Sr8Au2Se7 (R-3m), no spin
functional: r2SCAN+rVV10
atomic volume: 30 A^3/atom

CrMoO6 (P-1)
functional: HSE06
calculated VBM–CBM gap: 3.1 eV